With HSE06 on r²SCAN geometries, we obtain for an O atom (bonded to 1 In and 2 Ga; 2.86 Å from the defect) at an O vacancy holding one H (charge -1; as H on metal; the missing O was bonded to 3 In and 1 Ga; nearest metals Zn at 1.4 Å, In at 1.8 Å, In at 2.3 Å, Ga at 3.0 Å and Ga at 3.5 Å) in low-density non-crystalline InGaZnO4 (mass density 5.53 g/cm³) (remark: such values missed their lab check; a learned potential made the glass; metals trap two of the electrons, and in HSE06 such forms are almost never as stable as charge +1; includes a lasting rearrangement of the glass) an electric quadrupole coupling constant C_Q of the O-17 nucleus of 3.71 MHz.